Computed values

With rVV10, we obtain for C28H26Ge2 (#2) (remark: doubtful) an orientationally averaged effective hole mass (harmonic average) of 2.777 m₀. With r²SCAN, we obtain for BaNdPt4 (#216) a ΔE_f of -0.97 eV atom⁻¹. With r²SCAN, we obtain for Cd3STe2 (#44) (-2% biaxial strain parallel to (001)) a longest Cd bond length in the first coordination shell of 2.824 Å and a strain perpendicular to the (001) plane of 2.794 %. Calculations on Y2Ru3Cu (#166) (+1.2% biaxial strain parallel to (0001)) with r²SCAN yield a strain perpendicular to the (0001) plane of -1.072 %. Calculations on C5H13Cl3N2Cd (#4) with LAK yield an average electron effective mass of 1.15 m₀. Calculations on Ti7Mn2 (C2/m) (+1.6% biaxial strain in the (001) plane) with r²SCAN yield a longest Ti bond length in the first coordination shell of 3.089 Å and a strain perpendicular to the (001) plane of -1.198 %. Calculations on Zr3Ga4 (#71) (-0.5% biaxial strain parallel to (001)) with GGA-PBEsol yield a volume of 18.2 A^3/atom. With HSE06+D3, we obtain for C4H8N2O2Se (#2) (+0.5% biaxial strain parallel to (010)) (remark: doubtful: the result may have an error that comes from the set-up or the analysis) an E(ε) − E(0) of -0.107 meV atom⁻¹.